First-principles data

DFT-r2SCAN predicts that monoclinic SnSi₃GeC₃ (Cm) has a formation energy per atom of 0.33 eV atom⁻¹.
DFT-PBE predicts that CaNiZnP2 (I-4m2) (remark: doubtful: it includes the strain energy of another functional's geometry) has a formation energy per atom of -0.57 eV atom⁻¹.